Within r2SCAN+rVV10, H2O (water) in Ibam is found to have an E_form of -0.98 eV per atom. Experimentally, H2O (ice I (hexagonal), P63/mmc) has a formation enthalpy of -292.72 kJ/mol (273 K).
Within DFT-r2SCAN, PdTe2 (palladium ditelluride) in Pa-3 (no spin) is found to have an E_form of -0.29 eV per atom. In the lab, PdTe2 (P-3m1) shows a formation enthalpy of -75.75 kJ/mol (298.15 K, solution calorimetry).
Within DFT-r2SCAN, Hg2Ca in P6/mmm is found to have an E_form of -0.53 eV per atom. Experiment gives Hg2Ca (phase not stated) a formation enthalpy of -169 kJ/mol (298 K, Knudsen effusion mass spectrometry).
Within r2SCAN+rVV10, BiTlRb2O3 in P213 is found to have an E_form of -1.36 eV per atom.